Compound & System & Functional & Remark & C_Q(⁹¹Zr) [MHz] & Site spin magnetisation (Voronoi-cell integration) [electrons] \\
\hline
baddeleyite (zirconium dioxide) & H(i)–Mg(Zr) pair, charge 0, spin 1/2, about C1 symmetry, nucleus: Zr with 7 O at 2.05 to 2.31 Å, 2.12 Å from the atom with the most spin & PBEsol on HSE06 geometries & this charge is never the stable one & -22.1 & -0.008 \\